Simulation summary

Calculations on Sr2CrO3 (Immm, orthorhombic) with PBE yield a maximum atomic magnetic moment μ_max of 2.56 Bohr magnetons, a μ0M of 0.00 T and an energy change from FM to the most stable non-FM ordering of -152 meV per magnetic atom. With PBE, we obtain for Cs2CrCl4 (dicesium chromium tetrachloride) (Cmce, orthorhombic) a maximum atomic magnetic moment μ_max of 3.39 Bohr magnetons, a μ0M of 0.20 T and an energy change from FM to the most stable non-FM ordering of 0.0 meV per magnetic atom.